Formula, Symmetry, System, Theory, Theoretical bandgap energy [eV]
Ta3VO10, Pm, -1.5% biaxial strain in the (100) plane, r2SCAN meta-GGA, 1.96
Sr2SbNbO6, Amm2, -, r2SCAN meta-GGA, 2.98